First-principles data

| Formula | Symmetry | System | Theory | Remark | Formation enthalpy [eV] |
|---|---|---|---|---|---|
| AlIn6PSb6 | P1, #1 | neutral In-site vacancy (site 2 of 6), pure-element reservoirs, 28-atom supercell | LDA | doubtful: it includes the strain energy of another functional's geometry | 2.91 |